Relaxed structures from a DFT study of CO adsorbed on Pt(111), with a quarter layer of O in fcc hollows (2×2)

They can include metastable forms and reference structures, such as a clean host or a free molecule. Learned potentials proposed many of the starting structures, and made any amorphous part.

A slab (CO5Pt64), relaxed in r2SCAN+rVV10 with the first 32 atoms held:
70
Lattice="11.1024 0 0 -5.5512 9.615 0 0 0 25" pbc="T T F"
Pt 0 1.603 5
Pt 2.776 1.603 5
Pt 5.551 1.603 5
Pt 8.327 1.603 5
Pt -1.388 4.006 5
Pt 1.388 4.006 5
Pt 4.163 4.006 5
Pt 6.939 4.006 5
Pt -2.776 6.41 5
Pt 0 6.41 5
Pt 2.776 6.41 5
Pt 5.551 6.41 5
Pt -4.163 8.814 5
Pt -1.388 8.814 5
Pt 1.388 8.814 5
Pt 4.163 8.814 5
Pt 1.388 0.801 7.266
Pt 4.163 0.801 7.266
Pt 6.939 0.801 7.266
Pt 9.715 0.801 7.266
Pt 0 3.205 7.266
Pt 2.776 3.205 7.266
Pt 5.551 3.205 7.266
Pt 8.327 3.205 7.266
Pt -1.388 5.609 7.266
Pt 1.388 5.609 7.266
Pt 4.163 5.609 7.266
Pt 6.939 5.609 7.266
Pt -2.776 8.012 7.266
Pt 0 8.012 7.266
Pt 2.776 8.012 7.266
Pt 5.551 8.012 7.266
Pt -1.327 2.381 9.503
Pt 4.216 2.377 9.498
Pt -2.727 4.787 9.517
Pt 0.045 4.805 9.509
Pt 2.822 4.8 9.511
Pt 5.608 4.782 9.502
Pt -4.105 7.179 9.501
Pt 1.426 7.186 9.509
Pt -5.508 9.582 9.51
Pt -2.711 9.579 9.502
Pt 0.046 9.598 9.507
Pt 2.831 9.591 9.499
Pt 1.447 2.341 9.562
Pt 7 2.381 9.61
Pt -1.336 7.188 9.611
Pt 4.211 7.174 9.654
Pt 4.234 3.975 11.745
Pt -4.067 8.783 11.738
Pt 1.477 8.784 11.731
Pt 2.799 1.61 11.838
Pt 8.365 1.606 11.846
Pt -1.273 3.982 11.761
Pt 1.473 3.986 11.763
Pt 5.6 6.406 11.835
Pt -1.297 8.707 11.849
Pt 0.154 1.635 11.871
Pt 5.686 1.611 11.864
Pt 7.026 3.921 11.871
Pt -2.604 6.411 11.866
Pt 2.845 6.373 11.906
Pt 4.254 8.724 11.851
Pt 0.131 6.364 11.963
O 4.251 0.769 12.98
O 9.813 0.776 12.981
O 7.04 5.579 12.998
C 0.896 6.284 13.883
O 2.178 6.297 13.875
O 0.098 6.248 14.77

A slab (CO5Pt64), relaxed in r2SCAN+rVV10 with the first 32 atoms held:
70
Lattice="11.1024 0 0 -5.5512 9.615 0 0 0 25" pbc="T T F"
Pt 0 1.603 5
Pt 2.776 1.603 5
Pt 5.551 1.603 5
Pt 8.327 1.603 5
Pt -1.388 4.006 5
Pt 1.388 4.006 5
Pt 4.163 4.006 5
Pt 6.939 4.006 5
Pt -2.776 6.41 5
Pt 0 6.41 5
Pt 2.776 6.41 5
Pt 5.551 6.41 5
Pt -4.163 8.814 5
Pt -1.388 8.814 5
Pt 1.388 8.814 5
Pt 4.163 8.814 5
Pt 1.388 0.801 7.266
Pt 4.163 0.801 7.266
Pt 6.939 0.801 7.266
Pt 9.715 0.801 7.266
Pt 0 3.205 7.266
Pt 2.776 3.205 7.266
Pt 5.551 3.205 7.266
Pt 8.327 3.205 7.266
Pt -1.388 5.609 7.266
Pt 1.388 5.609 7.266
Pt 4.163 5.609 7.266
Pt 6.939 5.609 7.266
Pt -2.776 8.012 7.266
Pt 0 8.012 7.266
Pt 2.776 8.012 7.266
Pt 5.551 8.012 7.266
Pt -1.333 2.372 9.509
Pt 4.215 2.374 9.507
Pt -2.728 4.778 9.518
Pt 0.051 4.778 9.491
Pt 2.817 4.78 9.495
Pt 5.602 4.775 9.507
Pt -4.105 7.171 9.511
Pt 1.438 7.182 9.492
Pt -5.504 9.589 9.518
Pt -2.712 9.583 9.51
Pt 0.048 9.588 9.517
Pt 2.829 9.584 9.507
Pt 1.445 2.338 9.588
Pt 6.996 2.372 9.609
Pt -1.358 7.193 9.587
Pt 4.249 7.191 9.585
Pt -4.084 8.767 11.74
Pt 2.79 1.605 11.847
Pt 8.352 1.589 11.848
Pt -1.274 3.976 11.763
Pt 1.466 4.009 11.815
Pt 4.209 3.979 11.76
Pt 0.116 6.339 11.811
Pt 2.812 6.335 11.812
Pt 5.556 6.393 11.847
Pt 1.467 8.728 11.761
Pt 0.145 1.62 11.876
Pt 5.677 1.593 11.866
Pt 7.011 3.901 11.868
Pt -2.618 6.397 11.869
Pt -1.301 8.68 11.868
Pt 4.225 8.677 11.856
O 9.797 0.744 12.979
O 4.241 0.751 12.981
O 7.018 5.566 12.984
O 1.786 8.886 14.708
C 2.767 8.311 14.957
O 3.74 7.736 15.213

A slab (CO5Pt64), relaxed in r2SCAN+rVV10 with the first 32 atoms held:
70
Lattice="11.1024 0 0 -5.5512 9.615 0 0 0 25" pbc="T T F"
Pt 0 1.603 5
Pt 2.776 1.603 5
Pt 5.551 1.603 5
Pt 8.327 1.603 5
Pt -1.388 4.006 5
Pt 1.388 4.006 5
Pt 4.163 4.006 5
Pt 6.939 4.006 5
Pt -2.776 6.41 5
Pt 0 6.41 5
Pt 2.776 6.41 5
Pt 5.551 6.41 5
Pt -4.163 8.814 5
Pt -1.388 8.814 5
Pt 1.388 8.814 5
Pt 4.163 8.814 5
Pt 1.388 0.801 7.266
Pt 4.163 0.801 7.266
Pt 6.939 0.801 7.266
Pt 9.715 0.801 7.266
Pt 0 3.205 7.266
Pt 2.776 3.205 7.266
Pt 5.551 3.205 7.266
Pt 8.327 3.205 7.266
Pt -1.388 5.609 7.266
Pt 1.388 5.609 7.266
Pt 4.163 5.609 7.266
Pt 6.939 5.609 7.266
Pt -2.776 8.012 7.266
Pt 0 8.012 7.266
Pt 2.776 8.012 7.266
Pt 5.551 8.012 7.266
Pt -1.334 2.371 9.508
Pt 4.215 2.375 9.507
Pt -2.73 4.779 9.515
Pt 0.05 4.778 9.492
Pt 2.818 4.783 9.495
Pt 5.602 4.777 9.506
Pt -4.106 7.173 9.51
Pt 1.439 7.182 9.49
Pt -5.506 9.589 9.521
Pt -2.713 9.585 9.511
Pt 0.048 9.589 9.518
Pt 2.83 9.583 9.509
Pt 1.446 2.339 9.586
Pt 6.995 2.37 9.608
Pt -1.358 7.196 9.585
Pt 4.248 7.194 9.588
Pt -4.085 8.769 11.74
Pt 2.79 1.608 11.847
Pt 8.35 1.585 11.85
Pt -1.278 3.974 11.756
Pt 1.469 4.01 11.814
Pt 4.21 3.981 11.76
Pt 0.119 6.346 11.805
Pt 2.812 6.339 11.813
Pt 5.556 6.396 11.847
Pt 1.469 8.73 11.763
Pt 0.148 1.621 11.873
Pt 5.677 1.592 11.867
Pt 7.009 3.901 11.866
Pt -2.619 6.402 11.864
Pt -1.299 8.685 11.87
Pt 4.22 8.678 11.874
O 4.238 0.756 12.984
O 9.803 0.753 12.974
O 7.023 5.566 12.982
O -1.363 4.003 14.729
C -0.759 4.978 14.92
O -0.155 5.949 15.115

A slab (CO5Pt64), relaxed in rev-vdW-DF2 with the first 32 atoms held:
70
Lattice="11.1835 0 0 -5.5917 9.6852 0 0 0 25.1825" pbc="T T F"
Pt 0 1.615 5.036
Pt 2.796 1.615 5.036
Pt 5.591 1.615 5.036
Pt 8.388 1.615 5.036
Pt -1.398 4.035 5.036
Pt 1.398 4.035 5.036
Pt 4.193 4.035 5.036
Pt 6.99 4.035 5.036
Pt -2.796 6.457 5.036
Pt 0 6.457 5.036
Pt 2.796 6.457 5.036
Pt 5.592 6.457 5.036
Pt -4.193 8.878 5.036
Pt -1.398 8.878 5.036
Pt 1.398 8.878 5.036
Pt 4.193 8.878 5.036
Pt 1.398 0.807 7.319
Pt 4.193 0.807 7.319
Pt 6.99 0.807 7.319
Pt 9.786 0.807 7.319
Pt 0 3.228 7.319
Pt 2.796 3.228 7.319
Pt 5.592 3.228 7.319
Pt 8.388 3.228 7.319
Pt -1.398 5.65 7.319
Pt 1.398 5.65 7.319
Pt 4.193 5.65 7.319
Pt 6.99 5.65 7.319
Pt -2.796 8.07 7.319
Pt 0 8.07 7.319
Pt 2.796 8.07 7.319
Pt 5.592 8.07 7.319
Pt -1.347 2.402 9.571
Pt 1.447 2.365 9.63
Pt 4.237 2.4 9.566
Pt -2.756 4.827 9.584
Pt 0.038 4.844 9.577
Pt 2.833 4.84 9.579
Pt 5.64 4.823 9.57
Pt -4.144 7.236 9.568
Pt 1.428 7.243 9.576
Pt -5.557 9.658 9.577
Pt -2.741 9.656 9.569
Pt 0.037 9.674 9.574
Pt 2.843 9.666 9.566
Pt 7.041 2.403 9.679
Pt -1.354 7.245 9.678
Pt 4.234 7.234 9.715
Pt -1.294 4.02 11.841
Pt 1.47 4.02 11.847
Pt 4.249 4.012 11.825
Pt -4.111 8.852 11.818
Pt 1.474 8.854 11.809
Pt 0.141 1.65 11.95
Pt 2.808 1.627 11.92
Pt 5.713 1.628 11.945
Pt 8.415 1.624 11.929
Pt -2.638 6.464 11.946
Pt 5.627 6.459 11.918
Pt -1.321 8.78 11.929
Pt 4.272 8.793 11.933
Pt 7.065 3.957 11.95
Pt 0.119 6.418 12.044
Pt 2.852 6.425 11.982
O 4.27 0.78 13.077
O 9.873 0.786 13.076
O 7.079 5.625 13.093
C 0.89 6.342 13.984
O 2.179 6.352 13.973
O 0.086 6.311 14.877

A slab (CO5Pt64), relaxed in vdW-DF2 with the first 32 atoms held:
70
Lattice="11.6431 0 0 -5.8215 10.0832 0 0 0 26.2175" pbc="T T F"
Pt 0 1.681 5.243
Pt 2.911 1.681 5.243
Pt 5.821 1.681 5.243
Pt 8.732 1.681 5.243
Pt -1.456 4.201 5.243
Pt 1.456 4.201 5.243
Pt 4.366 4.201 5.243
Pt 7.277 4.201 5.243
Pt -2.911 6.722 5.243
Pt 0 6.722 5.243
Pt 2.911 6.722 5.243
Pt 5.821 6.722 5.243
Pt -4.366 9.243 5.243
Pt -1.456 9.243 5.243
Pt 1.456 9.243 5.243
Pt 4.366 9.243 5.243
Pt 1.456 0.84 7.62
Pt 4.366 0.84 7.62
Pt 7.277 0.84 7.62
Pt 10.188 0.84 7.62
Pt 0 3.361 7.62
Pt 2.911 3.361 7.62
Pt 5.821 3.361 7.62
Pt 8.732 3.361 7.62
Pt -1.456 5.882 7.62
Pt 1.456 5.882 7.62
Pt 4.366 5.882 7.62
Pt 7.277 5.882 7.62
Pt -2.911 8.402 7.62
Pt 0 8.402 7.62
Pt 2.911 8.402 7.62
Pt 5.821 8.402 7.62
Pt 0.043 5.01 9.937
Pt 2.955 5.015 9.945
Pt 1.503 7.54 9.938
Pt -1.407 2.482 9.974
Pt 1.512 2.451 10.044
Pt 4.42 2.486 9.971
Pt -2.872 5.013 9.984
Pt 5.878 5.012 9.971
Pt -4.312 7.521 9.972
Pt -1.433 7.549 10.042
Pt 4.454 7.547 10.042
Pt -5.781 10.06 9.986
Pt -2.848 10.056 9.972
Pt 0.043 10.064 9.983
Pt 2.968 10.06 9.974
Pt 7.333 2.488 10.071
Pt -1.331 4.173 12.326
Pt 4.414 4.173 12.32
Pt 1.54 9.149 12.326
Pt -4.284 9.194 12.295
Pt 1.537 4.211 12.38
Pt 0.128 6.645 12.365
Pt 2.944 6.643 12.372
Pt 0.186 1.728 12.483
Pt 2.894 1.713 12.453
Pt 5.99 1.685 12.483
Pt 8.728 1.682 12.466
Pt 7.356 4.051 12.482
Pt -2.706 6.723 12.474
Pt 5.784 6.719 12.454
Pt -1.355 9.064 12.475
Pt 4.417 9.056 12.483
O 4.445 0.789 13.504
O 10.284 0.784 13.497
O 7.361 5.838 13.502
O 0.24 6.567 15.845
C 1.412 6.543 15.857
O 2.583 6.519 15.865

A slab (CO5Pt64), relaxed in RPBE with the first 32 atoms held:
70
Lattice="11.2922 0 0 -5.6461 9.7794 0 0 0 25.4275" pbc="T T F"
Pt 0 1.63 5.085
Pt 2.824 1.63 5.085
Pt 5.646 1.63 5.085
Pt 8.469 1.63 5.085
Pt -1.412 4.074 5.085
Pt 1.412 4.074 5.085
Pt 4.234 4.074 5.085
Pt 7.058 4.074 5.085
Pt -2.824 6.52 5.085
Pt 0 6.52 5.085
Pt 2.823 6.52 5.085
Pt 5.646 6.52 5.085
Pt -4.234 8.965 5.085
Pt -1.412 8.965 5.085
Pt 1.412 8.965 5.085
Pt 4.234 8.965 5.085
Pt 1.412 0.815 7.39
Pt 4.234 0.815 7.39
Pt 7.058 0.815 7.39
Pt 9.881 0.815 7.39
Pt 0 3.26 7.39
Pt 2.823 3.26 7.39
Pt 5.646 3.26 7.39
Pt 8.469 3.26 7.39
Pt -1.412 5.705 7.39
Pt 1.412 5.705 7.39
Pt 4.234 5.705 7.39
Pt 7.058 5.705 7.39
Pt -2.824 8.149 7.39
Pt 0 8.149 7.39
Pt 2.823 8.149 7.39
Pt 5.646 8.149 7.39
Pt -1.361 2.428 9.659
Pt 1.461 2.385 9.725
Pt 4.277 2.424 9.655
Pt -2.783 4.875 9.673
Pt 0.037 4.898 9.669
Pt 2.858 4.892 9.67
Pt 5.694 4.871 9.658
Pt -4.184 7.306 9.658
Pt 1.439 7.312 9.671
Pt -2.767 9.748 9.658
Pt -5.613 9.75 9.665
Pt 0.036 9.768 9.662
Pt 2.869 9.761 9.655
Pt 7.109 2.428 9.78
Pt -1.366 7.316 9.783
Pt 4.273 7.304 9.822
Pt -1.302 4.063 11.949
Pt 4.286 4.053 11.93
Pt -4.152 8.94 11.925
Pt 1.486 8.94 11.915
Pt 2.833 1.642 12.038
Pt 8.495 1.642 12.047
Pt 1.481 4.057 11.954
Pt 5.684 6.523 12.036
Pt -1.335 8.868 12.047
Pt 4.314 8.883 12.05
Pt 5.768 1.647 12.064
Pt 0.141 1.666 12.067
Pt 7.133 3.997 12.07
Pt -2.664 6.528 12.065
Pt 2.876 6.49 12.112
Pt 0.126 6.482 12.204
O 4.312 0.79 13.2
O 9.968 0.796 13.2
O 7.148 5.679 13.217
O 2.204 6.422 14.137
C 0.913 6.412 14.156
O 0.111 6.381 15.059

A slab (CO5Pt64), relaxed in rev-vdW-DF2 with the first 32 atoms held:
70
Lattice="11.1835 0 0 -5.5917 9.6852 0 0 0 25.1825" pbc="T T F"
Pt 0 1.615 5.036
Pt 2.796 1.615 5.036
Pt 5.591 1.615 5.036
Pt 8.388 1.615 5.036
Pt -1.398 4.035 5.036
Pt 1.398 4.035 5.036
Pt 4.193 4.035 5.036
Pt 6.99 4.035 5.036
Pt -2.796 6.457 5.036
Pt 0 6.457 5.036
Pt 2.796 6.457 5.036
Pt 5.592 6.457 5.036
Pt -4.193 8.878 5.036
Pt -1.398 8.878 5.036
Pt 1.398 8.878 5.036
Pt 4.193 8.878 5.036
Pt 1.398 0.807 7.319
Pt 4.193 0.807 7.319
Pt 6.99 0.807 7.319
Pt 9.786 0.807 7.319
Pt 0 3.228 7.319
Pt 2.796 3.228 7.319
Pt 5.592 3.228 7.319
Pt 8.388 3.228 7.319
Pt -1.398 5.65 7.319
Pt 1.398 5.65 7.319
Pt 4.193 5.65 7.319
Pt 6.99 5.65 7.319
Pt -2.796 8.07 7.319
Pt 0 8.07 7.319
Pt 2.796 8.07 7.319
Pt 5.592 8.07 7.319
Pt -1.357 2.397 9.576
Pt 4.233 2.398 9.574
Pt -2.761 4.821 9.584
Pt 0.039 4.821 9.559
Pt 2.826 4.823 9.564
Pt 5.631 4.818 9.574
Pt -4.149 7.232 9.577
Pt 1.436 7.24 9.56
Pt -5.559 9.668 9.585
Pt -2.746 9.662 9.577
Pt 0.035 9.666 9.583
Pt 2.836 9.663 9.574
Pt 1.441 2.366 9.655
Pt 7.032 2.397 9.678
Pt -1.38 7.253 9.654
Pt 4.263 7.251 9.652
Pt -1.302 4.019 11.842
Pt 4.218 4.021 11.839
Pt -4.135 8.844 11.819
Pt 1.458 8.803 11.839
Pt 2.793 1.628 11.928
Pt 5.699 1.615 11.946
Pt 8.395 1.611 11.929
Pt 7.043 3.943 11.947
Pt 1.456 4.049 11.895
Pt 0.095 6.4 11.893
Pt 2.813 6.396 11.893
Pt -2.661 6.456 11.947
Pt 5.578 6.451 11.928
Pt -1.331 8.76 11.947
Pt 4.235 8.754 11.938
Pt 0.126 1.642 11.954
O 4.253 0.769 13.077
O 9.852 0.762 13.072
O 7.05 5.617 13.079
O 1.782 9.063 14.984
C 2.787 8.521 15.25
O 3.785 7.976 15.516

A slab (CO5Pt64), relaxed in vdW-DF2 with the first 32 atoms held:
70
Lattice="11.6431 0 0 -5.8215 10.0832 0 0 0 26.2175" pbc="T T F"
Pt 0 1.681 5.243
Pt 2.911 1.681 5.243
Pt 5.821 1.681 5.243
Pt 8.732 1.681 5.243
Pt -1.456 4.201 5.243
Pt 1.456 4.201 5.243
Pt 4.366 4.201 5.243
Pt 7.277 4.201 5.243
Pt -2.911 6.722 5.243
Pt 0 6.722 5.243
Pt 2.911 6.722 5.243
Pt 5.821 6.722 5.243
Pt -4.366 9.243 5.243
Pt -1.456 9.243 5.243
Pt 1.456 9.243 5.243
Pt 4.366 9.243 5.243
Pt 1.456 0.84 7.62
Pt 4.366 0.84 7.62
Pt 7.277 0.84 7.62
Pt 10.188 0.84 7.62
Pt 0 3.361 7.62
Pt 2.911 3.361 7.62
Pt 5.821 3.361 7.62
Pt 8.732 3.361 7.62
Pt -1.456 5.882 7.62
Pt 1.456 5.882 7.62
Pt 4.366 5.882 7.62
Pt 7.277 5.882 7.62
Pt -2.911 8.402 7.62
Pt 0 8.402 7.62
Pt 2.911 8.402 7.62
Pt 5.821 8.402 7.62
Pt 0.045 5.012 9.94
Pt 2.954 5.014 9.946
Pt 1.503 7.539 9.94
Pt -1.404 2.483 9.973
Pt 1.513 2.454 10.046
Pt 4.419 2.487 9.971
Pt -2.871 5.014 9.984
Pt 5.879 5.013 9.97
Pt -4.31 7.522 9.972
Pt -1.43 7.547 10.047
Pt 4.454 7.543 10.041
Pt -5.778 10.062 9.982
Pt -2.846 10.056 9.972
Pt 0.042 10.064 9.983
Pt 2.966 10.061 9.968
Pt 7.332 2.491 10.069
Pt -1.328 4.173 12.327
Pt 4.414 4.177 12.32
Pt 1.539 9.147 12.32
Pt -4.281 9.197 12.296
Pt 1.54 4.214 12.384
Pt 0.132 6.645 12.381
Pt 2.942 6.643 12.382
Pt 0.189 1.73 12.49
Pt 2.897 1.713 12.454
Pt 5.992 1.687 12.481
Pt 8.728 1.687 12.454
Pt 7.356 4.054 12.482
Pt -2.706 6.722 12.473
Pt 5.788 6.723 12.455
Pt -1.355 9.064 12.476
Pt 4.422 9.062 12.45
O 4.448 0.789 13.502
O 10.277 0.781 13.494
O 7.36 5.839 13.506
O 2.16 9.687 15.648
C 3.223 9.263 15.909
O 4.279 8.833 16.172

A slab (CO5Pt64), relaxed in RPBE with the first 32 atoms held:
70
Lattice="11.2922 0 0 -5.6461 9.7794 0 0 0 25.4275" pbc="T T F"
Pt 0 1.63 5.085
Pt 2.824 1.63 5.085
Pt 5.646 1.63 5.085
Pt 8.469 1.63 5.085
Pt -1.412 4.074 5.085
Pt 1.412 4.074 5.085
Pt 4.234 4.074 5.085
Pt 7.058 4.074 5.085
Pt -2.824 6.52 5.085
Pt 0 6.52 5.085
Pt 2.823 6.52 5.085
Pt 5.646 6.52 5.085
Pt -4.234 8.965 5.085
Pt -1.412 8.965 5.085
Pt 1.412 8.965 5.085
Pt 4.234 8.965 5.085
Pt 1.412 0.815 7.39
Pt 4.234 0.815 7.39
Pt 7.058 0.815 7.39
Pt 9.881 0.815 7.39
Pt 0 3.26 7.39
Pt 2.823 3.26 7.39
Pt 5.646 3.26 7.39
Pt 8.469 3.26 7.39
Pt -1.412 5.705 7.39
Pt 1.412 5.705 7.39
Pt 4.234 5.705 7.39
Pt 7.058 5.705 7.39
Pt -2.824 8.149 7.39
Pt 0 8.149 7.39
Pt 2.823 8.149 7.39
Pt 5.646 8.149 7.39
Pt 0.038 4.869 9.647
Pt 1.449 7.312 9.647
Pt -1.372 2.42 9.667
Pt 4.275 2.422 9.665
Pt -2.79 4.868 9.674
Pt 2.853 4.872 9.652
Pt 5.686 4.866 9.664
Pt -4.191 7.303 9.667
Pt -5.616 9.762 9.676
Pt -2.774 9.757 9.667
Pt 0.035 9.761 9.674
Pt 2.864 9.757 9.667
Pt 1.456 2.386 9.752
Pt 7.101 2.42 9.781
Pt -1.398 7.327 9.752
Pt 4.308 7.326 9.752
Pt 4.254 4.064 11.948
Pt -4.177 8.931 11.928
Pt 2.819 1.645 12.049
Pt -1.311 4.063 11.951
Pt 1.469 4.09 12.006
Pt 0.095 6.465 12.004
Pt 2.838 6.461 12.006
Pt 5.631 6.515 12.049
Pt 1.472 8.883 11.951
Pt 5.754 1.631 12.069
Pt 8.476 1.626 12.055
Pt 0.127 1.659 12.072
Pt 7.111 3.981 12.069
Pt -2.688 6.52 12.068
Pt -1.345 8.847 12.068
Pt 4.272 8.84 12.071
O 4.294 0.778 13.203
O 9.951 0.774 13.198
O 7.119 5.671 13.204
C 10.085 0.292 16.669
O -0.088 0.645 16.686
O 3.319 9.717 16.656
